Simulation summary

DFT-HSE06 gives the monoclinic Al2In4Sr3 (010) surface (C2/m, No. 12) (slab thickness = 4.9 Å) a computed bandgap energy of 0.00 eV. DFT-r2SCAN predicts that a (110)-cut slab of Al3AgY4 (roughly 10 angstroms thick) has a computed bandgap energy of 0.00 eV. DFT-HSE06 gives the trigonal Pt7Rh2 (10-10) surface (P-31m, No. 162) (slab thickness = 12.4 Å) a computed bandgap energy of 0.00 eV. DFT-HSE06 predicts that the (100) surface of SrPtAuAl5 (Imm2) (4.1 Å film) has a computed bandgap energy of 0.00 eV. DFT-PBEsol predicts that the orthorhombic PdCsCl3 (110) surface (Ibam, No. 72) (slab thickness = 8.3 Å) has a computed bandgap energy of 1.34 eV. mBEEF predicts that A15 V3As has a computed bandgap energy of 0.00 eV. In the lab, it shows a band gap of 0 eV (A15, a metal, no gap). DFT-r2SCAN predicts that the (110) surface of Hf3RuPd2 (P4/mmm) (4.5 Å film) has a computed bandgap energy of 0.00 eV. HSE12s gives the (11-20) surface of AuCrTe2 (R-3m) (9.9 Å film) a computed bandgap energy of 0.00 eV. HSE12s predicts that the (100) surface of PtAl3 (Pnma) (3.4 Å film) has a computed bandgap energy of 0.00 eV. PBEsol+SOC gives the (100) surface of Y8ZnAl2 (C2/m) (8.8 Å film) a computed bandgap energy of 0.00 eV. DFT-HSE06 predicts that the monoclinic NiSiO3 (001) surface (C2/c, No. 15) (slab thickness = 9.7 Å) (remark: doubtful: the cells may differ in a second way, such as a distortion that only some of them made, so their differences needn't come from the stated change) has a computed bandgap energy of 3.51 eV. PBEsol+D3 predicts that a freestanding sheet of monoclinic CuB2C8N8 (C2/m, No. 12) (1 ML) has a computed bandgap energy of 0.76 eV.